DFT results

Calculations on Ba3SiSeS3O in R3m with AK13 (remark: doubtful) yield a hole mass (harmonic mean over directions) of 1.285 m_e.
With DFT-LDA, we obtain for PtNa2S2 in Immm a hole mass (harmonic mean over directions) of 1.031 m_e.
With vdW-DF3-opt1, we obtain for HfCs2Cl4Br2 in C2/m (remark: doubtful) a hole mass (harmonic mean over directions) of 2.295 m_e.
With PBEsol+D3(BJ), we obtain for AsSeBr in P63mc a hole mass (harmonic mean over directions) of 0.554 m_e.
With N12, we obtain for MgAl2B2O7 in R32 (remark: doubtful) a hole mass (harmonic mean over directions) of 4.122 m_e.
Calculations on Cu2GaBSe4 in I-4 with DFT-LDA yield a hole mass (harmonic mean over directions) of 0.375 m_e, a shear modulus (Hill average) of 41.35 GPa, a Young's modulus (Hill average) of 107.9 GPa, a highest zone-centre vibration of the computed cell of 552.5 cm⁻¹, an energy of mixing from CuGaSe2 and CuBSe2 in the I-42d structure of 10.99 meV/atom and a Poisson's ratio (Hill average) of 0.304.
With r2SCAN meta-GGA, we obtain for Sr3STe2 in P-3m1 a hole mass (harmonic mean over directions) of 0.441 m_e.
With r2SCAN meta-GGA, we obtain for orthorhombic InYO3 a hole mass (harmonic mean over directions) of 1.191 m_e.
Calculations on ordered Cs0.5K0.5NbO3 in R3m with r2SCAN meta-GGA (remark: doubtful) yield a hole mass (harmonic mean over directions) of 1.968 m_e.
With DFT-LDA, we obtain for CdGaAsS in R3m a hole mass (harmonic mean over directions) of 0.088 m_e.
With LAK, we obtain for K4IBrCl2F4 in Amm2 a hole mass (harmonic mean over directions) of 2.062 m_e.
With TASK, we obtain for ordered Sr0.5Ca0.5Cl2 in P4/nmm (superlattice period 2 + 2) (remark: doubtful) a hole mass (harmonic mean over directions) of 1.080 m_e.